PBEsol gives Sc2BeAs [Pmmn] a net magnetic moment μ of 0.00 μB/atom.
r²SCAN gives CsLa3Ir3Si10 [Cmcm] a formation enthalpy of -0.70 eV per atom.
r2SCAN0 predicts that PbZn6Pd7F42 [R-3] has an atomic volume of 12.4 Å³ per atom.
r²SCAN gives intermetallic Co₇IrPt₂₄ [Pm3̄m] a theoretical density of 18.84 g/cm^3, a ΔE vs. competing phases of 12 meV atom⁻¹, an atomization energy per atom of 5.62 eV per atom and a Fermi-level density of states of 0.84 per eV per atom.
HSE06 gives Ba5 Mg1 Mo2 O15 Sc2 [Immm] a net magnetic moment μ of 0.00 μB/atom.
r²SCAN gives Ge1 Pd5 Te2 [I4/mmm] a theoretical density of 9.38 g/cm^3, a ΔE vs. competing phases of 224 meV atom⁻¹, an atomization energy per atom of 3.83 eV per atom and a Fermi-level density of states of 0.49 per eV per atom.
r²SCAN predicts that intermetallic ThTa₂ [P6₃/mmc] has a shear modulus μ of 52 GPa and a Young's modulus of 137 GPa.
r²SCAN predicts that Al3NbO4(PO4)2 [P2/c] (no spin) has a formation enthalpy of -2.89 eV per atom.
RPBE gives a (100)-oriented surface of hafnium titanium nitride (Hf₆TiN₈) [Fm3̄m] (remark: on the Hf2TiN4 side of (100), next to Hf and N) an Ea(H₂(g) dissociative adsorption, RPBE) of 0.41 eV, a RPBE transition-state energy for H₂ dissociation of 0.41 eV and a RPBE energy of H₂ fragments coadsorbed on neighboring sites of -0.18 eV.
rev-vdW-DF2 gives C1 I1 Y2 [P3̄m1] a theoretical density of 5.23 g/cm^3.
r2SCAN+rVV10 predicts that potassium neodymium telluride (K₂Nd₁₈Te₂₁) [P6̄2m] has an average surface energy γ_avg of the Wulff particle of 0.52 J/m², a proportion of the equilibrium particle surface occupied by the dominant facet type of 52 %, a flatness of the crystal's equilibrium form of 2.27, an equilibrium crystal shape (ECS) elongation of 1, a sphericity of the Wulff shape of 0.81 and an E_f of a 5 nm nanoparticle of -1.516 eV per atom.
r²SCAN predicts that Au2 Cu9 Pd2 Sb2 Zn3 [I4/mmm] has a theoretical density of 10.39 g/cm^3, a ΔE vs. competing phases of 54 meV atom⁻¹, an atomization energy per atom of 3.42 eV per atom and a Fermi-level density of states of 0.31 per eV per atom.
r²SCAN gives tantalum cobalt silicide (Ta₂Co₃Si) [P6₃/mmc] a calculated band-gap energy of 0.00 eV.
r2SCAN+rVV10 predicts that silver platinum titanium selenide (Ag₂Pt₃TiSe₆) [P3̄m1] has a theoretical density of 9.08 g/cm^3, a ΔE vs. competing phases of 24 meV atom⁻¹ and an atomization energy per atom of 4.37 eV per atom.
r²SCAN predicts that barium scandium tin telluride (BaSc₈Sn₂Te₈) [P2/m] has a formation enthalpy of -1.30 eV per atom.
HSE06 predicts that BaFeO₄ (barium ferrate(VI)) [Pnma] has a calculated band-gap energy of 3.27 eV.
r²SCAN gives a (0001)-oriented surface of Cr3 Nb2 Ni7 P11 S2 [P3m1] an E_surf of 0.06 J/m².
r2SCAN+rVV10 predicts that calcium magnesium selenide (Ca₃MgSe₄) [Pm3̄m] has a theoretical density of 3.89 g/cm^3, a ΔE vs. competing phases of 46 meV atom⁻¹ and an atomization energy per atom of 4.48 eV per atom.
r²SCAN predicts that intermetallic CaLaCu₄ [C2/m] has an atomic volume of 19.1 Å³ per atom.
r²SCAN predicts that the (101) surface of Ti5NbC4 [C2/m] has a vacuum work function of 4.11 eV.
r2SCAN+rVV10 predicts that iron tin selenide (Fe₂SnSe₅) [P2₁/c] has a net magnetic moment μ of 0.00 μB/atom.
r²SCAN predicts that sodium strontium manganese oxide (NaSr₅Mn₆O₁₈) [P6₃/mcm] has a theoretical density of 5.19 g/cm^3, a ΔE vs. competing phases of 38 meV atom⁻¹, an atomization energy per atom of 5.15 eV per atom and a Fermi-level density of states of 0.43 per eV per atom.
r²SCAN gives TiS₃ (titanium trisulphide) [P2₁/m] a r2SCAN high-frequency relative permittivity of 9.71.
r²SCAN predicts that N2 Si1 Sr1 [P2₁/c] has a shear modulus μ of 39 GPa and a Young's modulus of 104 GPa.
HSE06 predicts that ordered In₀.₂₅Al₀.₇₅N [I4̄2m] has a calculated smallest direct gap of 3.77 eV and a calculated Eg (with SOC) of 3.76 eV.
r²SCAN gives palladium gold rhenium nitride (PdAuRe₂N₄) [Pmma] (rich: N) a surface energy γ of the lowest-energy face in its most stable termination at the nitrogen-rich limit of 2.12 J/m² and a N-rich-limit work function ϕ of the energetically favoured termination of the easiest-to-form face of 5.34 eV.
r2SCAN+rVV10 predicts that Ba4MgTeO8 [Cmmm] has a formation enthalpy of -2.67 eV per atom.
r²SCAN gives samarium dysprosium gold antimonide (Sm₂DyAu₃Sb₄) [I4̄2d] (remark: 4f moments left out) a net magnetic moment μ of 0.00 μB/atom.
HSE06 with spin-orbit coupling predicts that I4 Sc2 Te1 [Im3̄m] has a calculated band-gap energy of 1.86 eV.
r2SCAN+U predicts that lithium tungsten oxide (Li₄WO₅) [P1̄] has a bulk modulus K of 94 GPa.
r²SCAN predicts that the (10-10) surface of Hf2V3Re [P63/mmc] has an E_surf of 2.45 J/m².
HSE06 predicts that Cu2 Sc1 Se2 Te2 Y1 [P2₁/m] has a formation enthalpy of -1.22 eV per atom.